Simulation summary

Calculations on Al2GaTe3 (C2/m) with G₀W₀@HSE06 with spin-orbit coupling yield an E_inv (G0W0, negative for inverted bands) of 2.55 eV and a classification margin from one-shot GW of 2.55 eV.